Simulation summary

## bare hexagonal La2O3(0001), Cl atom (bonded to Hf, and to 2 La of the surface) of intact adsorbed HfCl4, coverage 0.83 per nm²
HSE06 ΔSCF on r2SCAN+rVV10 geometries results
remark: not checked against measurements; a little less sure, as it converged slowly
Cl 2p3/2 binding energy shift relative to Cl bonded to Hf in gas-phase HfCl4: -2.73 eV

## GaP, Si_Ga–Te_P center, charge +1, spin 1/2, about C3v symmetry, nucleus: Ga with 4 P at 2.35 to 2.37 Å, 3.35 Å from the atom with the most spin, mean of 3 alike
DFT-HSE06 results
remark: this charge is never the stable one; the isotropic part lacks core polarization
principal value of A(⁶⁹Ga) closest to zero: 68.9 MHz
middle principal value of A(⁶⁹Ga) by magnitude: 69.7 MHz
⁶⁹Ga A-tensor eigenvalue of largest magnitude: 72.0 MHz

## B diffusion along the symmetrical [1-10] tilt boundary (Σ = 3, (112) boundary plane) in face-centred cubic Rh
DFT-r2SCAN results
remark: this method missed its lab check
relative stability of substitutional B (energy above the lowest-energy B state there): 1.23 eV
interstitial B energy relative to the most stable B site there: 0.00 eV

## cyclo-C(CHCH3)CHCHCHCH adsorbed on the Co/Si-terminated CoSi2(110) surface
optB88-vdW//rev-vdW-DF2 results
remark: the same calculation in rev-vdW-DF2 missed its lab check on binding energies
ΔG_ads (harmonic approximation, 200 °C, 10 Pa): -0.59 eV
ΔG_ads (harmonic approximation, 300 °C, 10 Pa): -0.26 eV
ΔG_ads (harmonic approximation, 400 °C, 10 Pa): 0.06 eV

## corundum (Al2O3), Zr_Al–H_i center, charge -2, spin 1, about C3 symmetry, nucleus: Al with 6 O at 1.81 to 1.99 Å, 3.64 Å from the atom with the most spin, mean of 3 alike
PBEsol on HSE06 geometries results
remark: not a gapped ground state in this method
²⁷Al nuclear quadrupole coupling constant (NQCC): -4.54 MHz
spin density integrated over the atom's Voronoi cell: 0.004 electrons

## beta-Ga2O3, substitutional vanadium on the Ga site, charge +1, spin 1/2, on the Ga site with 6 O at a mean 2.00 Å, about Cs symmetry, nucleus: Ga with 4 O at 1.82 to 1.89 Å, 3.34 Å from the atom with the most spin, mean of 2 alike
PBEsol on HSE06 geometries results
remark: the isotropic part lacks core polarization
gallium-69 contact hyperfine constant: 5.31 MHz
dipolar hyperfine coupling T(⁶⁹Ga) (A∥ = A_iso + 2T): 0.38 MHz

## monoclinic HfO2 (P21/c), C on O's site next to Ca on Hf's site, charge 0, spin 1, on the O site with 3 Hf at a mean 2.08 Å, about C1 symmetry, nucleus: O with 1 C at 1.33 Å, 2 Hf at 2.11 to 2.80 Å and 1 Ca at 2.25 Å, 1.33 Å from the atom with the most spin
DFT-HSE06 results
oxygen-17 hyperfine interaction tensor eigenvalue closest to zero: 10.6 MHz
¹⁷O principal hyperfine coupling constant (middle by magnitude): -17.6 MHz
oxygen-17 hyperfine interaction tensor eigenvalue farthest from zero: -31.3 MHz
core correction A_1c to the ¹⁷O Fermi-contact hyperfine coupling: 18.4 MHz

## single Pb adatom on a free-standing pristine 1H-MoSe2 monolayer, in its adsorbed configuration
r2SCAN+rVV10 results
Bader partial charge of lead: 0.25 e
Hirshfeld spin moment of Pb: 1.39 μ_B
total spin magnetic moment: 2 μ_B
minimum Pb–Se separation: 2.75 Å

## ZnO (P63mc) with Ti on 1.39% of the Zn sites (5.9×10²⁰ cm⁻³), periodic array of neutral dopants, at the undoped r2SCAN lattice, no spin-orbit coupling
LAK on r2SCAN geometries results
remark: not checked against measurements
mean energy of the third-lowest Ti d level in the conduction band (above the valence band edge): 3.93 eV
bottom of the third-lowest Ti d level in the conduction band (above the valence band edge): 3.68 eV
top of the third-lowest Ti d level in the conduction band (above the valence band edge): 4.25 eV
filling of the third-lowest Ti d level in the conduction band: 0.0 %
share on Ti of the third-lowest Ti d level in the conduction band: 54 %

## fluorinated wurtzite ZnO(10-10), with 11.9 F per nm², Cl atom (bonded to Si, and to Zn of the surface) of intact adsorbed SiMe3Cl, coverage 0.75 per nm²
PBEsol ΔSCF on r2SCAN+rVV10 geometries results
remark: its lab check passed, but had no case like this; the surface is metastable, as it has a lower form; at best metastable, as a reacted form is lower; a bond of the surface opens
binding energy E_b of the chlorine 2p3/2 level with respect to the vacuum level of the surface without adsorbates (calibrated to one measured line): 206.54 eV

## Ta-substituted R3m InGaZnO4 (Ga-site fraction 4%, dopant density 4.9×10²⁰ cm⁻³), non-SOC calculation, crystal with distinct Ga and Zn layers, ordered array of charge-neutral dopants, undoped lattice constants from r2SCAN
LAK on r2SCAN geometries results
remark: the same calculation in HSE06 missed its lab check
Fermi level position with respect to the valence band edge (E_F − E_v): 3.066 eV
upward shift of the absorption onset energy: 1.098 eV
conduction-electron optical mass m_opt: 0.422 m_e
ω_p (unscreened): 1.79 eV

## (111)-oriented copper with 1.5 × 10¹⁴ nitrogen atoms/cm² added to its bare surface, recoil ejection of N from the surface, topmost N, bonded to 3 Cu atoms of the slab, initial velocity along the outward normal, 0.66 nm² supercell, T = 0 K
r2SCAN+rVV10 on r2SCAN geometries results
remark: the same calculation in r2SCAN missed its lab check on differences between elements' cohesive energies
frozen-geometry removal energy E_rem of neutral N: 3.65 eV

## reaction Hf(Cp)* → Hf* + (Cp)* on Si-terminated HfSi(210) (axes b < c < a)
optB88-vdW//rev-vdW-DF2 results
remark: the same calculation in rev-vdW-DF2 missed its lab check; a much lower path may exist
activation energy from the adsorbed reactant: 1.99 eV

## α-cristobalite SiO2(101) with a single-silanol density of 4.9 nm⁻², reaction O-AlMeCl* + H2O2 → O-AlCl(OOH)* + CH4 (co-reactant's ligand exchange; following O-H* + AlMe2Cl → O-AlMeCl* + CH4; the grafted Al is bonded to one O and one OH of the surface), A_cell = 1.63 nm²
rev-vdW-DF2//r2SCAN+rVV10 results
remark: r2SCAN+rVV10 missed its lab check on barriers
forward barrier from the adsorbed state: 1.03 eV
transition-state energy relative to the separated reactants: 0.20 eV
ΔE‡_rev (adsorbed products → TS): 1.75 eV

## Ir(111) with a quarter monolayer of O adsorbed at fcc hollows in a (2×2) pattern, Sn atom (bonded to 4 Cl, and to Ir of the surface) of intact adsorbed SnCl4, surface coverage 0.98 nm⁻²
r2SCAN+rVV10 results
remark: at best metastable, as a reacted form is lower
minimum Sn–Cl bond length: 2.32 Å
longest Sn-Cl bond distance: 2.71 Å
Sn(adsorbate)-Ir(surface) bond distance: 2.60 Å
vertical position with respect to the top non-H surface atom prior to adsorption: 1.4 Å

## aqueous cleavage of the Zn-O bond of Zn(OH)(H2O)2-OSn(OH)3 (a cluster model of an oxide of In, Ga, Zn or Sn, such as IGZO or ITO) by HF with H3O⁺, route starting with metal binding of the new group, in 1 M pre-associated etchant with 3 extra explicit solvent waters
r2SCAN-D4/SMD//B3LYP-D4 results
remark: this method missed its lab check; the change with temperature is unreliable; the metal has fewer neighbors than in many solids, so may react far more easily than its film; the metal may hold too few waters; ωB97M-V's barriers on metals are below measured ones; forms with a further bridge, which can be much lower, were left out
lg(k/s⁻¹) per bond from Eyring theory at 80 °C and c(preassociated etchant) = 1 mol/L: 7.1

## decomposition of surface-bound SiH2I2 to surface-bound SiHI2 and H on Si-terminated IrSi(011) (b < a < c) bearing an F precoverage of 5.1 per nm², slab cell with a surface area of 1.57 nm²
r2SCAN+rVV10//rev-vdW-DF2 results
remark: not checked against measurements; it may split as it lands
ΔE of reaction with adsorbates at infinite separation: -2.02 eV

## reaction SiH4* + F* → SiH3* + HF* on Ru/Si-terminated CsCl-type RuSi(110) precovered with 12.3 F per nm², slab cell with a surface area of 0.97 nm²
RPBE//rev-vdW-DF2 results
remark: the layer has a lower arrangement that the search missed; the surface itself rearranges; the layer rearranges into a lower form than its reference; may include a further rebuilding of the surface; it binds differently on the clean surface
ΔE_TS relative to the clean surface (gas-phase reference for both): 2.82 eV

## (10-10) surface of AlN, capped with one NH2 per top-layer Al and one H per top-layer N, in which 2.2 NH2 per nm² have been replaced by Br, 0.93 nm² slab cell
rev-vdW-DF2//r2SCAN+rVV10 results
vacuum-level shift ΔE_vac from the unmodified surface, with the slab-interior potential as reference: 0.91 eV

## 4-atom Mg cluster on TiN(111) terminated by a complete F layer at the positions of the next N layer, most favorable adsorption geometry found, cluster unreacted with the surface
DFT-PBEsol results
remark: the same calculation in r2SCAN+rVV10 missed its lab check; an idealized termination
binding energy per atom relative to isolated adatoms (positive = bound): 0.49 eV
single-atom removal energy, referenced to an isolated adatom on the surface: 0.58 eV
formation energy per atom with respect to bulk metal: 1.18 eV
E_b/n relative to isolated gas-phase atoms (positive = bound): 0.54 eV
splitting energy into 2-atom + 2-atom adsorbed clusters: 0.86 eV

## amorphous Ga-Zn oxide (Ga:Zn = 5:1), O atom (neighbours Ga at 1.90 Å (which has 4 O), Ga at 1.90 Å (5 O), Ga at 2.12 Å (5 O), Zn at 2.14 Å (4 O); 3.09 Å from the defect) at an O vacancy (charge +2; the missing O was bonded to 3 Ga and 1 Zn; nearest metals Ga at 2.1 Å, Ga at 2.3 Å, Ga at 2.8 Å, Zn at 2.9 Å and Ga at 3.1 Å), 1 eV broadening, energy scale calibrated to ZnO's measured peak
r2SCAN with half a core hole results
remark: such values missed their lab check; a learned potential made the glass; includes a lasting rearrangement of the glass
O K-edge XANES onset energy at σ = 0.25 Mb: 532.97 eV
O K-edge XAS centroid (528–548 eV): 539.14 eV
oxygen K-edge absorption peak energy (1st of 2 peaks): 534.5 eV
O K-edge photoabsorption peak location (no. 2 of 2): 537.7 eV

## CHCHCHCH adsorbed on the Al-terminated Ni2Al3(10-11) surface
rev-vdW-DF2 results
nearest surface Al distance from adsorbate C: 2.01 Å
longest intra-adsorbate C-H bond length: 1.11 Å
largest C-C bond length inside the adsorbate: 1.45 Å

## SiBr2CH3* on the Si-terminated hexagonal MoSi2(10-11) surface
rev-vdW-DF2 results
remark: this method missed its lab check; some starts fell apart, so it may be short-lived
energy of formation from CH4(g), SiH4(g), HBr(g) and H2(g): -2.23 eV

## paratellurite (TeO2), Ba_Te
r2SCAN with HSE06 band edges results
zero-phonon line for electron capture in charge state 0: 2.58 eV
Franck-Condon shift d_FC for capture of an electron by a center of charge 0: 1.42 eV
mean phonon energy ħω for electron capture at q = 0: 60 meV
S (Huang–Rhys, lower bound) for e⁻ capture at q = 0: 23.5
classical barrier for nonradiative electron capture in the 0 charge state: 0.24 eV
emission FWHM at 300 K for electron capture in charge state 0: 0.76 eV